formula & system & functional & remark & ΔE(free molecule + empty glass → pre-reaction complex) [eV] \\
\hline
hydrogenated amorphous silicon nitride (SiN:H) with 20% H (modelled as Si44N62H26) & reaction Si-H + H2O → Si-OH + H2 of one molecule with one Si-H bond, at one 1.49 Å bond picked for a low transition state, with the attacked Si bonded to 1 H and 3 N, and the leaving H to 1 Si & r²SCAN on r²SCAN+rVV10 geometries & not checked against measurements; the glass is a bond-switching model & 0.35 \\
Si28B6P4O75 model of BPSG with three B and two P for every 14 Si & reaction P=O + H2O → P(OH)-OH of one molecule with one P=O bond, at one 1.45 Å bond picked for a low transition state, with the attacked P bonded to 4 O, and the double bond's O to 1 P & r²SCAN on r²SCAN+rVV10 geometries & not checked against measurements; the glass is a bond-switching model; other bonds change too & 0.15 \\
hydrogenated amorphous silicon-carbon alloy (a-SiC:H) with 42 at.% H (model composition Si40C44H60) & reaction Si-Si + NH3 → Si-NH2 + H-Si of one molecule with one Si-Si bond, at one 2.21 Å bond picked as typical, with the attacked Si bonded to 1 H, 2 C and 1 Si, and the leaving Si to 3 C and 1 Si at angles of 88°, 100° and 115° to the bond & r²SCAN+rVV10 & not checked against measurements; the glass is a bond-switching model & -0.09 \\
H-containing amorphous SiBCN (8 at.% H, simulated as Si28B24N54C8H10) & reaction B-N + H2O → B-OH + H-N of one molecule with one B-N bond, at one 1.44 Å bond picked for a low product, with the attacked B bonded to 2 N and 1 C, and the leaving N to 1 H and 2 B at angles of 104° and 114° to the bond & rev-vdW-DF2 on r²SCAN+rVV10 geometries & not checked against measurements; the glass is a bond-switching model; this glass's gap and easiest reactions may be those of defects & -0.14 \\
amorphous SiCN:H dielectric whose H atomic fraction is 39% (represented by Si36N22C28H54) & reaction Si-CH3 + HBr → Si-Br + CH4 of one molecule with one Si-CH3 bond, at one 1.86 Å bond picked as typical, with the attacked Si bonded to 2 N and 2 C, and the leaving C to 3 H and 1 Si at angles of 110°, 110° and 113° to the bond & r²SCAN on r²SCAN+rVV10 geometries & not checked against measurements; the glass is a bond-switching model & 0.18 \\
amorphous SiO2 with one OH group to six Si (modelled as Si36O75H6) & reaction Si-O + HF → Si-F + H-O of one molecule with one Si-O bond, at one 1.61 Å bond picked for a low transition state, with the attacked Si bonded to 4 O, and the leaving O to 2 Si at an angle of 130° to the bond & r²SCAN+rVV10 & not checked against measurements; the glass is a bond-switching model & -0.53 \\
Hf2Si2O5N2 in the amorphous state & reaction Hf-O + H2O → Hf-OH + H-O of one molecule with one Hf-O bond, at one 2.21 Å bond picked for a low transition state, with the attacked Hf bonded to 6 O, and the leaving O to 3 Hf at angles of 99° and 137° to the bond & r²SCAN+rVV10 & not checked against measurements; a learned potential made the glass; other bonds change too; the search is unsure in glasses with a metal & -1.84 \\
GeS2 in the amorphous state & reaction S-S + HF → S-F + H-S of one molecule with one S-S bond, at one 2.02 Å bond picked for a low product and as typical, with the attacked S bonded to 1 S and 1 Ge, and the leaving S to 1 S and 1 Ge at an angle of 105° to the bond & r²SCAN+rVV10 & not checked against measurements; a learned potential made the glass & -0.37 \\
Si2N2O in the amorphous state & reaction Si-N + HBr → Si-Br + H-N of one molecule with one Si-N bond, at one 1.87 Å bond picked for a low product, with the attacked Si bonded to 1 O and 3 N, and the leaving N to 3 Si at angles of 89° and 153° to the bond & r²SCAN on r²SCAN+rVV10 geometries & not checked against measurements; a learned potential made the glass & 0.86 \\
ZrO2 in the amorphous state & reaction Zr-O + H2 → Zr-H + H-O of one molecule with one Zr-O bond, at one 2.01 Å bond picked for a low transition state, with the attacked Zr bonded to 7 O, and the leaving O to 2 Zr at an angle of 150° to the bond & r²SCAN+rVV10 & not checked against measurements; a learned potential made the glass; the search is unsure in glasses with a metal & 0.27 \\
low-k organosilicate glass (SiCOH) with a 2:3 CH3:Si ratio (Si27C18O45H54 supercell) & reaction Si-CH3 + H2 → Si-H + CH4 of one molecule with one Si-CH3 bond, at one 1.84 Å bond picked for a low product, with the attacked Si bonded to 3 O and 1 C, and the leaving C to 3 H and 1 Si at angles of 107°, 112° and 113° to the bond & PBE0-D3(BJ) on r²SCAN+rVV10 geometries & not checked against measurements; the glass is a bond-switching model & -0.02 \\
amorphous SiCN:H dielectric whose H atomic fraction is 21% (represented by Si46N32C26H28) & reaction Si-N + HF → Si-F + H-N of one molecule with one Si-N bond, at one 1.81 Å bond picked for a low transition state, with the attacked Si bonded to 2 N and 2 C, and the leaving N to 3 Si at angles of 95° and 130° to the bond & PBE0-D3(BJ) on r²SCAN+rVV10 geometries & not checked against measurements; the glass is a bond-switching model; this glass's gap and easiest reactions may be those of defects & -0.23 \\
GeO2 in the amorphous state & reaction Ge-O + HF → Ge-F + H-O of one molecule with one Ge-O bond, at one 1.73 Å bond picked for a low transition state, with the attacked Ge bonded to 4 O, and the leaving O to 2 Ge at an angle of 130° to the bond & r²SCAN+rVV10 & not checked against measurements; a learned potential made the glass & -0.70 \\
organosilicate glass (SiCOH) with CH3/Si = 1 (Si22C22O33H66 model) & reaction Si-O + NH3 → Si-NH2 + H-O of one molecule with one Si-O bond, at one 1.65 Å bond picked for a low transition state and for a low product, with the attacked Si bonded to 3 O and 1 C, and the leaving O to 2 Si at an angle of 128° to the bond & rev-vdW-DF2 on r²SCAN+rVV10 geometries & not checked against measurements; the glass is a bond-switching model & -0.18 \\
Si52N56H16 model of Si-rich a-SiN:H with 13% hydrogen content & reaction Si-N + HF → Si-F + H-N of one molecule with one Si-N bond, at one 1.75 Å bond picked as typical, with the attacked Si bonded to 1 H and 3 N, and the leaving N to 3 Si at angles of 108° and 125° to the bond & r²SCAN on r²SCAN+rVV10 geometries & not checked against measurements; the glass is a bond-switching model & -0.37 \\
Si44O66 model of amorphous SiOₓ with x = 1.5 & reaction Si-Si + H2O → Si-OH + H-Si of one molecule with one Si-Si bond, at one 2.33 Å bond picked as typical, with the attacked Si bonded to 3 O and 1 Si, and the leaving Si to 1 O and 3 Si at angles of 104°, 108° and 114° to the bond & rev-vdW-DF2 on r²SCAN+rVV10 geometries & not checked against measurements; the glass is a bond-switching model & -0.33 \\